First-principles data

We ran detailed balance with unit sticking on optB88-vdW//rev-vdW-DF2 on Co(tmeda)Cl2 adsorbed on Al/Co-terminated CoAl(110) (tmeda: tetramethylethylenediamine) (remark: the same calculation in rev-vdW-DF2 missed its lab check on binding energies; some starts fell apart, so it may be short-lived) and found that its lg(k_des/s⁻¹) at T = 200 °C is -2.1, its lg(k_des/s⁻¹) at T = 300 °C is 1.5 and its lg(k_des/s⁻¹) at T = 400 °C is 4.0. When a C_Hf center in monoclinic HfO2 (charge -4, C relaxed off the site, like an interstitial beside a vacancy, no free-carrier scattering, 1e20 defects/cm³) is calculated with HSE06 (partly with r2SCAN force constants) + T-matrix and Boltzmann transport (remark: the same calculation in r2SCAN missed its lab check on dopants that give free carriers; the defect's scattering is probably a little low; the host's anharmonic force constants fit less well than usual), the average phonon-defect relaxation rate 1/τ at 1.5 THz, force-constant change only is 48 ns⁻¹, the average phonon-defect relaxation rate 1/τ at 2 THz, force-constant change only is 170 ns⁻¹, the average phonon-defect relaxation rate 1/τ at 3 THz, force-constant change only is 150 ns⁻¹, the average phonon-defect relaxation rate 1/τ at 4 THz, force-constant change only is 150 ns⁻¹, the average phonon-defect relaxation rate 1/τ at 6 THz, force-constant change only is 160 ns⁻¹ and the average phonon-defect relaxation rate 1/τ at 8 THz, force-constant change only is 180 ns⁻¹. We ran ωB97X-D3(BJ) on gaseous SnH3I⁻ (doublet, anion of: trihydridoiodotin) and found that its Hirshfeld charge on Sn is -0.01 e, its min. signed Hirshfeld charge on one H atom is -0.17 e, its highest net charge on an individual hydrogen atom from Hirshfeld population analysis is -0.14 e, its Hirshfeld charge on I is -0.54 e, its Hirshfeld spin population on the Sn atom is 0.55 and its lowest Hirshfeld spin population on a single H atom is 0.03. We ran r2SCAN with half a core hole on an O atom (neighbours In at 2.05 Å (which has 5 O), Zn at 2.06 Å (4 O), Zn at 2.06 Å (4 O), Zn at 2.09 Å (4 O)) in amorphous InGaZnO4 of low density (5.24 g/cm³) (defect-free, quenched sample 4, 1 eV broadening, energy scale calibrated to ZnO's measured peak) (remark: not checked against measurements; a learned potential made the glass) and found that its X-ray absorption cross-section σ at O K-edge peak 1 of 2 is 1.29 Mb and its oxygen K-edge photoabsorption cross section at peak 2 of 2 is 0.45 Mb. We ran rev-vdW-DF2 with HSE06 band edges on an As_Ti center in tetragonal BaTiO3 (with the pure elements as reservoirs) (remark: the perfect host is probably unstable at 0 K; not checked against measurements) and found that its formation energy with the Fermi level at midgap is 5.98 eV and its thermodynamically stable charge state at EF = E_VBM + Eg/2 is 1 e. When the reaction AlMe3 → AlMe2* + Me* (AlMe3 = trimethylaluminium) at a full inhibitor layer of aniline (bound by aniline + OH* → C6H6N* + H2O; 4.5 per nm²), less one molecule per cell, on amorphous Al2O3 surface with an OH density of 7.2 nm⁻² (1.11 nm² cell, gas at 10 Pa) is calculated with transition-state theory on rev-vdW-DF2//r2SCAN+rVV10 (remark: not checked against measurements; one patch of a glass that a learned potential made; the slab has a lower form; with estimated vibrations), the log10 of the rate constant from the adsorbed state in s⁻¹ at 250 °C is 4.1. When the La_Hf substitutional defect in the TiN(001)/m-HfO2(010)/TiN(001) heterostructure with 3.7 O/nm² in excess (2.8 Å from the electrode's outer plane at interface 1, at a site bonded to 6 O, 9.4×10¹³ per cm²) is calculated with HSE06 (remark: one site in one model), the defect-to-electrode electron transfer (Bader charge analysis) is -0.27 and the net Bader charge of the La atom is 2.19 e. We ran LDA + Kubo-Greenwood on PBEsol geometries on randomly located oxygen interstitial defects (O_i) in Ti [#194] (12.0 per 100 lattice sites, atoms at rest, averaged over directions) (remark: not checked against measurements) and found that its electrical resistivity in the T → 0 limit is 106 μΩ cm and its specific residual resistivity of the defects ρ0/c is 8.8 μΩ cm per % of sites. When an O atom (in MoO2; bonded to Mo, and to Ti of the surface) of the adsorbed product of the step MoO2Cl* → MoO2* + Cl* (earlier: MoO2Cl2 dissociates at its bond to Cl) on clean anatase TiO2(101) surface (coverage 0.86 per nm²) is calculated with r2SCAN ΔSCF on r2SCAN+rVV10 geometries (remark: not checked against measurements; the product may have lower forms), the O 1s XPS chemical shift referenced to the O atom bonded to Mo in the free MoO2Cl2 molecule is -2.55 eV, the O 1s CLS in the initial-state approximation, relative to O bonded to Mo in isolated MoO2Cl2 molecules is -0.96 eV and the final-state contribution to the O 1s core-level shift relative to O bonded to Mo in gas-phase MoO2Cl2 is -1.59 eV. When the etch step (*O)Si(CH3)3 + HI(g) → (*O)SiI(CH3)2 + CH4(g) (HI replacing CH3) on α-cristobalite SiO2(101) with surface densities of 2.4 × 10^14 cm⁻² OSiMe3 and 2.4 × 10^14 cm⁻² OH (1.63 nm² cell) is calculated with r2SCAN+rVV10, the net Bader charge on the reacting Si atom at the saddle point is 2.96 e, the net Bader charge on the reacting C atom at the saddle point is -0.24 e, the net Bader charge on the reacting I atom at the saddle point is -0.70 e and the net Bader charge on the reacting H atom at the saddle point is -0.02 e. We ran transition-state theory on rev-vdW-DF2//r2SCAN+rVV10 on the reaction [C2H3O2]* + Ti(NMe2)4 → NMe2* + [C2H3O2]Ti(NMe2)3 (Ti(NMe2)4 = tetrakis(dimethylamido)titanium) at a full inhibitor layer of acetic acid (bound by AcOH + NH2* → C2H3O2* + NH3; 4.3 per nm²), less one molecule per cell, on a-Si3N4 with an areal density of 4.3 per nm² for NH2 and 4.3 per nm² for NH (1.16 nm² cell, gas at 10 Pa) (remark: not checked against measurements; its edge-sharing tetrahedra may be unusually reactive; one patch of a glass that a learned potential made; the slab has a lower form; with estimated vibrations) and found that its log10 of the rate constant from the adsorbed state in s⁻¹ at 250 °C is -16.5. We ran optB88-vdW//rev-vdW-DF2 on HI* + Cl* → HCl* + I* on Mo(110) predosed to 8.9 Cl per nm² (1.12 nm² cell) (remark: not checked against measurements; the layer rearranges into a higher form than its reference, and a lower one may exist) and found that its energy of reaction with all species adsorbed separately is -0.07 eV. When splitting of (CH3)3CNH2* into CH3C(CH3)CH3* + NH2* on the mixed nitrogen/titanium-terminated TiN(100) surface is calculated with rev-vdW-DF2 (remark: not checked against measurements), the energy of reaction with all species adsorbed separately is 0.46 eV. When the transition state in the aqueous oxidation of the Ge-Ge bond of GeH(SiH3)2-GeH3 (a cluster model of SiGe) by peracetic acid (3 further explicit waters, etchant at 1 mol/L, one-step oxidation; at this point: 2 Ge-O bonds form, Ge-Ge breaks and O-O breaks) is calculated with ωB97M-V/SMD//B3LYP-D4 (remark: probably too high, as this functional overestimates saddles with a long O-O bond), the Ge-Ge WBO (bond to leaving group) is 0.71, the IAO-derived charge of the germanium center is -0.01 e, the leaving-germanium IAO charge is 0.40 e and the Wiberg index of the developing Ge···O bond is 0.19. When a C atom (bonded to 3 H and Ga; one of 3 alike) of intact adsorbed GaMe3 on p(2×2) asymmetric-dimer reconstruction of clean Si(100) (coverage 0.85 per nm²) is calculated with r2SCAN ΔSCF on r2SCAN+rVV10 geometries (remark: its lab check passed, but had no case like this; at best metastable, as a reacted form is lower), the C 1s core-level binding energy (CLBE, from the surface's pre-adsorption vacuum level, aligned to one measured peak) is 287.33 eV. When initially bare Cu(110), after adsorbing 1.4 Cl per nm² (0.72 nm² cell) is calculated with r2SCAN+rVV10 (remark: from a provisional projection), the initial-state average ICOHP of the back bonds to Cu left unbroken, for surface Cu that gains 1 added Cl neighbours is -0.93 eV and the average back-bond ICOHP to Cu after surface modification (unbroken bonds, surface Cu with 1 added Cl) is -0.84 eV. We ran HSE06//r2SCAN+rVV10 on the reaction OH(surface) + 1/2 F2(g) → F(surface) + 1/2 O2(g) + 1/2 H2(g) on OH-terminated 4H-SiC(0001) (one OH per surface Si) with 6.1 OH/nm² replaced by F (0.98 nm² cell) (remark: r2SCAN+rVV10 missed its lab check on metals; on the hexagonally stacked one of this polytype's two terraces; the starting surface has a lower form) and found that its mean energy of reaction for building up this coverage from zero is -0.56 eV. We ran ωB97M-V//PBE0-D3(BJ) on the gas-phase reaction Sn(acac)2 → Sn(acac) + acac (acac: acetylacetonato) (remark: not checked against measurements) and found that its bond dissociation energy at 298 K (as an enthalpy) is 351.5 kJ mol⁻¹, its reaction Gibbs free energy at 298 K and 1 bar is 288 kJ mol⁻¹, its reaction Gibbs free energy at 500 K and 1 bar is 244 kJ mol⁻¹ and its reaction Gibbs free energy at 700 K and 1 bar is 201 kJ mol⁻¹. We ran DD-PBE0 on HSE06 geometries on As on O's site in beta-Ga2O3 [C2/m] (charge 0, spin 1/2, on the O site with 3 Ga at a mean 1.91 Å, about Cs symmetry, nucleus: O with 3 Ga at 1.84 to 1.96 Å, 3.2 Å from the atom with the most spin, mean of 2 alike) (remark: this charge is never the stable one) and found that its ¹⁷O Fermi contact term is -21.9 MHz, its anisotropic ¹⁷O hyperfine coupling constant b (A∥ = a + 2b) is -4.08 MHz, its ¹⁷O quadrupolar coupling constant CQ is 6.69 MHz and its ∫(ρ↑ − ρ↓) dV over the atom's Voronoi cell is 0.030 electrons. We ran rev-vdW-DF2 on the reaction Ru(C2H5)Cp(CO)2* → Ru(C2H5)Cp(CO)* + CO* on Ru(0001) precovered with 3.1 C2H5 per nm² (1.59 nm² cell) (remark: the barrier may be too high, as the path starts above the reactants' lowest state) and found that its dTS(Ru-C), breaking bond is 2.49 Å, its magnitude of the imaginary vibrational wavenumber at the saddle point, slab kept rigid is 136 1/cm, its q_ads(TS), net Bader charge is -0.88 e and its zero-point energy correction to the forward activation energy is -0.05 eV. We ran ωB97M-V/C-PCM//B3LYP-D4 with no outer waters and a literature proton hydration energy on the ionization equilibrium [In(C6H6O7)(H2O)4]⁺ ⇌ H⁺ + [In(C6H5O7)(H2O)3] + H2O in aqueous media (ligand, in any protonation state: citrate) (remark: the same calculation in ωB97M-V/SMD missed its lab check) and found that its −log₁₀ Ka (T = 25 °C) is -4.3. We ran HSE06 on a Si dangling bond (backed by three O) near the interface of SiO2 on Si(001) (model 4) (3.3 Å into the amorphous SiO2 from interface 1, total charge 0, reaction: Si• + H2 → Si-H + H) (remark: one path at one site in one model; this method missed its lab check) and found that its initial-state energy relative to the isolated neutral dangling bond and gas-phase H2 is 0.13 eV, its saddle-point energy relative to the neutral dangling bond and H2 at infinite separation is 0.64 eV and its reaction energy at infinite separation of reactants and products is 0.30 eV. When a Cu_i center in C-type Dy2O3 is calculated with DD-RSH-CAM (remark: this charge state isn't settled), the minimum Cu–O interatomic distance in charge state -2 is 2.12 Å. We ran CCSD(T)//ωB97X-D3(BJ) on the gas-phase dissociative ionization e⁻ + InMe(SiMe3) → InMe + SiMe3⁺ + 2 e⁻ (remark: not checked against measurements) and found that its thermochemical threshold at 0 K is 7.29 eV.